Formula; Symmetry; Case; Functional; Remark; Conduction band minimum below the vacuum level [eV]
tetragonal RbAuS2 (101) surface; P4/mbm; 14.5-Å-thick slab; rev-vdW-DF2; -; 3.43
orthorhombic Tl2Cu2GeTe4 (110) surface; Fmm2; 4.1-Å-thick slab; PBEsol; -; 4.49
ordered InSe0.5S0.5; -; sheet; r2SCAN+D3(BJ)-ATM; -; 4.27
monoclinic Cu2CdGeS3Se (010) surface; Cm; 7.8-Å-thick slab; HSE03; -; 4.12
ZrSSe; -; sheet; BLYP; doubtful; 4.76
trigonal CsYSnCl6 (11-20) surface; P312; 7.2-Å-thick slab; PBEsol; -; 2.81
CsH2N; P21/m; (010) surface, 10.4 Å film; PBEsol; -; 1.17
tetragonal ordered Mg0.2Cd0.8S0.6Te0.4 (100) surface; I-4m2; 6.5-Å-thick slab; PBEsol; -; 4.05